Calculated properties

- LiAuS (Fddd), (111) surface, ending in half a plane of Au over Li: DFT-r2SCAN outward relaxation of surface Au atoms relative to the slab center -1.14 Å